First-principles data

Crystal  Symmetry  Case  Theory  Remark  Result
orthorhombic silver nitrate  P2<sub>1</sub>2<sub>1</sub>2, orthorhombic  (001) facet, film 20.4 angstroms in thickness  TASK  -  ionisation energy 6.49 eV
beta-tungsten diphosphide  -  C<sub>P</sub> (5-fold site), with 6.25% carbon  DFT-r2SCAN  -  lattice parameter a 3.170 angstrom; length of lattice vector b 11.07 angstrom; c 4.939 angstrom; mean separation between the doped site and its nearest neighbour (NN) 1.871 angstrom; lattice volume change on a per-atom basis -2.368 %
rhombohedral Ga<sub>3</sub>Al<sub>5</sub>Sb<sub>8</sub>  R3m, rhombohedral  V<sub>Ga</sub><sup>0</sup> (site 3 of 3), 48-site supercell, all Δμ = 0 relative to the elemental phases  DFT-r2SCAN  doubtful  ΔE<sub>f</sub> 2.74 eV
monoclinic CoAlCl<sub>6</sub>  C2, monoclinic  -  rVV10  -  Hill shear modulus 14.38 GPa; Young's modulus E in the Hill approximation 36.53 GPa; VRH Poisson's ratio 0.271
orthorhombic YCuO<sub>3</sub>  Pnma, orthorhombic  (100) facet, film 9.3 angstroms in thickness  DFT-PBEsol  -  EA 5.67 eV
scheelite-type lithium scandium tetrafluoride  -  O<sub>F</sub>, sublattice concentration 1/16  DFT-PBEsol  -  computed width of the largest electronic gap close to E<sub>F</sub> 4.237 eV; computed electronic gap between occupied and empty levels 1.108 eV
Mn2SCl2  C2/m  neutral Cl vacancy, 30-atom cell  DFT (LDA)  doubtful  net spin magnetisation per cell 0.120 μB; maximum atom-resolved spin moment 4.575 μB
orthorhombic Ca<sub>2</sub>Nb<sub>4</sub>Ir<sub>3</sub>Pt  Amm2, orthorhombic  -  BEEF-vdW  -  ΔE<sub>f</sub> -0.41 eV per atom
Ca3Al3Si2NbO14  P321  Ga substituting for Al, 1 in 6  RS-DDH  -  computed width of the largest electronic gap close to E<sub>F</sub> 6.986 eV; computed electronic gap between occupied and empty levels 6.986 eV
triclinic Ba<sub>4</sub>In<sub>2</sub>TeSe<sub>7</sub>  P1, triclinic  -  PET-OMAD-S (machine-learned potential)  -  incompressibility 32 GPa
orthorhombic Rb<sub>2</sub>AgNbS<sub>4</sub>  Fddd, orthorhombic  (010) facet, film 10.1 angstroms in thickness  PET-MAD-S 1.6 (machine-learned potential)  -  surface energy σ 0.27 J m-2
triclinic barium pyrovanadate  P-1, triclinic  Ti<sub>V</sub> (5-fold site), sublattice concentration 1/8  DFT-PBEsol  doubtful: this method may have relaxed the cell to another structure than the given one  computed width of the largest electronic gap close to E<sub>F</sub> 2.778 eV; computed electronic gap between occupied and empty levels 0.000 eV
orthorhombic Sr<sub>4</sub>Ti<sub>4</sub>O<sub>11</sub>  Pmm2, orthorhombic  -  DFT-HSE06  -  magnetic moment 0.10 Bohr magnetons per atom
wolframite-type scandium tantalate  -  H<sub>O</sub> (next to 2 Sc and 1 Ta), sublattice concentration 1/16  DFT-HSE06  doubtful: two programs disagree under PBEsol  maximum atom-resolved spin moment 0.393 μB
tetragonal Sc<sub>4</sub>Ru<sub>3</sub>Co  I4/mmm, tetragonal  V<sub>Sc</sub><sup>0</sup>, 32-atom supercell  r2SCAN+rVV10+SOC  -  electronic density of states near the Fermi level (within about 0.4 eV) 0.888 states/eV per atom
BaGaTaO5  C2/c  P substituting for O (site 1 of 3), 1 in 20  HISS  -  computed width of the largest electronic gap close to E<sub>F</sub> 2.795 eV; computed electronic gap between occupied and empty levels 2.795 eV; net spin magnetisation per cell 1 μB; maximum atom-resolved spin moment 0.551 μB